{"compound": "wurtzite ZnSe", "space_group": "P6₃mc, #186", "system": "(112̄0) surface, 6.1 Å thick film", "method": "DFT-PBE", "theoretical min. direct gap [eV]": 2.228, "experiment": "bulk ZnSe (wurtzite, P63mc): band gap 2.8 eV (0 K, direct)"}
{"compound": "Ti3TaAl8", "space_group": "Imm2", "system": "neutral Ti vacancy (site 3 of 3), 24-atom cell", "method": "DFT-PBEsol", "average DOS within approximately ±0.4 eV of the Fermi level [states/eV per atom]": 0.449}
{"compound": "trigonal Ti₄AlCN₂", "space_group": "P3m1, #156", "method": "AM05", "average DOS within approximately ±0.4 eV of the Fermi level [states/eV per atom]": 0.344}
{"compound": "Al4BAs4Sb", "space_group": "P1", "system": "Ge substituting for Al (site 1 of 4), 1 in 12", "method": "DFT-PBEsol", "a [Å]": 3.966, "lattice parameter b [Å]": 5.581, "c lattice constant [Å]": 10.52, "average distance from the dopant site to its 4 nearest neighbors [Å]": 2.552, "ΔV_atom/V_atom [%]": 0.202}
{"compound": "Ti2V2CN", "space_group": "C2/m", "system": "(100) surface, 6.8 Å film", "method": "MACE-MPA-0 (machine-learned potential)", "γ_surf [J/m²]": 2.43}
{"compound": "rhombohedral ZrSiC₂", "space_group": "R3m, #160", "system": "(112̄0) surface, 8.2 Å thick film", "method": "PBE+rVV10L", "theoretical electronic band gap [eV]": 0.76}
{"compound": "Nb4C3", "space_group": "R3m", "system": "(11-20) surface, 6.2 Å film", "method": "DFT-PBE", "remark": "doubtful: it includes the strain energy of another functional's geometry", "γ_surf [J/m²]": 3.08}
{"compound": "rhombohedral ordered SnS₀.₅Te₀.₅", "space_group": "R3̄m, #166", "system": "(112̄0) surface, 8.5 Å thick film", "method": "DFT-PBEsol", "conduction band minimum below the vacuum level [eV]": 3.91}
{"compound": "rhombohedral SnSb₂Se₂Te₂", "space_group": "R3m, #160", "method": "rVV10", "VRH shear modulus G [GPa]": 20.52, "Young's modulus (Voigt–Reuss–Hill average) [GPa]": 51.72, "second-order elastic constant C11 [GPa]": 75.16, "second-order elastic constant C12 [GPa]": 22.01, "second-order elastic constant C13 [GPa]": 24.80, "second-order elastic constant C33 [GPa]": 41.48}
{"compound": "orthorhombic SrPbHfTiO₆", "space_group": "Pmmm, #47", "method": "MACE-MPA-0 (machine-learned potential)", "remark": "doubtful: the cell and its end members may not have kept one structure", "formation energy referenced to the P4/mmm phases of Sr₂HfTiO₆ and Pb₂HfTiO₆ [meV atom⁻¹]": -2.488}
{"compound": "monoclinic ordered Sc₀.₆₂₅Al₀.₁₂₅In₀.₂₅N", "space_group": "P2, #3", "method": "DFT (r2SCAN)", "remark": "doubtful: it includes the strain energy of another functional's geometry", "E_f [eV per atom]": -1.48}
{"compound": "Pt2CuAl6", "space_group": "P-3m1", "method": "DFT-PBEsol", "remark": "doubtful: it includes the strain energy of another functional's geometry", "E_f [eV per atom]": -0.64}
{"compound": "trigonal SnSSe", "space_group": "P3m1, #156", "system": "Bi-for-Se substitution (BiSe) (site 2 of 3), 1 in every 12 substituted", "method": "r2SCAN+D3(BJ)", "a [Å]": 3.735, "c lattice constant [Å]": 18.59, "average distance from the dopant site to its 3 nearest neighbors [Å]": 3.044, "ΔV_atom/V_atom [%]": 1.030}
{"compound": "Hf4Sn2SiGeO16", "space_group": "P-4m2", "method": "MACE-MPA-0+D3(BJ) (machine-learned potential)", "E_f [eV per atom]": -2.83}
{"compound": "vacancy-ordered double perovskite Cs₂SnI₆", "system": "(111) surface, 13.9 Å thick film", "method": "SevenNet-l3i5+D3(BJ) (machine-learned potential)", "γ_surf [J/m²]": 0.11}
{"compound": "monoclinic ordered Ta₁.₅Nb₀.₅C", "space_group": "P2/m, #10", "method": "PET-OMat-S (machine-learned potential)", "E_f [eV per atom]": -0.60}
{"compound": "orthorhombic WTaSi₄", "space_group": "Cmmm, #65", "system": "(100) surface, 4.6 Å thick film", "method": "DFT-PBEsol", "work function φ [eV]": 4.54}
{"compound": "spinel ZnCr₂O₄", "method": "DFT (r2SCAN)", "remark": "not the ground state", "largest atomic spin magnetic moment [μ_B]": 2.887}
{"compound": "fcc Ir", "space_group": "Fm3̄m, #225", "system": "neutral N interstitial defect (Nᵢ), 27-atom simulation cell", "method": "DFT-PBEsol", "average DOS within approximately ±0.4 eV of the Fermi level [states/eV per atom]": 0.898}
{"compound": "alpha-SnO", "system": "two-dimensional (2D) nanosheet, 1-layer slab", "method": "DFT (LDA)", "remark": "doubtful: it includes the strain energy of another functional's geometry", "E_f [eV per atom]": -1.45}
{"compound": "trigonal BAlN₂", "space_group": "P3m1, #156", "system": "(112̄0) surface, 4.3 Å thick film", "method": "PBE+D4", "ionization potential [eV]": 4.94}
{"compound": "chalcopyrite AgGaSe₂", "space_group": "I4̄2d, #122", "system": "(110) surface, 8.6 Å thick film", "method": "AM05", "remark": "doubtful: it includes the strain energy of another functional's geometry", "γ_surf [J/m²]": 0.30}
{"compound": "CoSi2", "space_group": "I4/mmm", "system": "Sn substituting for Si, under -1.2% of biaxial strain in the (001) plane, 1 in 16", "method": "DFT-PBE", "average DOS within approximately ±0.4 eV of the Fermi level [states/eV per atom]": 0.365}
{"compound": "CuH2", "space_group": "P42/mnm", "system": "(100) surface, 6.3 Å film", "method": "DFT (LDA)", "average DOS within approximately ±0.2 eV of the Fermi level [states/eV per atom]": 0.115}